DFT results

We ran PBEsol+SOC on wurtzite GaN (space group P63mc) and found that its theoretical minimum direct band gap is 1.761 eV. As measured, it has a band gap of 3.39 eV (2H, 300 K).